Computed values

Ti3Co4Ag (R-3m), on the lattice of Ti3Co4Cu / PET-OMat-S (machine-learned potential) / B0: 209 GPa